DFT results

formula; space group; system; theory; remark; result
calcium monosulfide; I4/mmm; V_Ca^{0}, under -1.5% of biaxial strain in the (001) plane, 32-atom cell; DFT-PBEsol; doubtful: the moment doesn't fit the electron count, so bands are partly filled on this k-mesh; "net magnetic moment of the simulation cell (spin only) 0.779 Bohr magnetons; highest spin moment of any atom 0.082 Bohr magnetons"
titanium niobium nitride (Ti4NbN5); Immm; -; PET-OMat-S (machine-learned potential); -; K0 277 GPa
CoNiGeSi; Pmn21; (010) surface, 10.5 Å film; DFT-PBEsol; -; "nearest-neighbor distance averaged over all atoms 2.300 Å; slab thickness d between the centres of the outermost atoms 9.780 Å; smallest interatomic separation 2.254 Å"
AgPAsI (110) surface; Pmm2; 11.0 Å film; DFT-r2SCAN; doubtful: the cells may differ in a second way, such as a distortion that only some of them made, so their differences needn't come from the stated change; electron affinity 4.89 eV